First-principles data

At the LAK on r2SCAN geometries level, an O atom (bonded to 3 In and 1 Zn; 3.58 Å from the defect) at interstitial H (charge +1; as a hydroxyl; nearest metals Zn at 2.2 Å, Ga at 2.5 Å, In at 2.7 Å, In at 2.7 Å and In at 2.7 Å) in amorphous In-Ga-Zn oxide (In:Ga:Zn = 5:1:3) (remark: such values missed their lab check; a learned potential made the glass; the structure isn't a minimum in HSE06) shows a C_Q(¹⁷O) of -2.33 MHz. At the HSE06 on r2SCAN geometries level, an O atom (bonded to 1 In and 3 Zn; 2.61 Å from the defect) at interstitial H (charge -1; as H on metal; nearest metals Zn at 1.6 Å, Zn at 1.7 Å, Zn at 2.6 Å, Zn at 2.6 Å and Zn at 2.8 Å) in amorphous In-Zn-O with In:Zn = 1:3 (remark: such values missed their lab check; a learned potential made the glass; usually not the lowest form at this charge; includes a lasting rearrangement of the glass; the sign means little, as η is near 1) shows a C_Q(¹⁷O) of -2.06 MHz.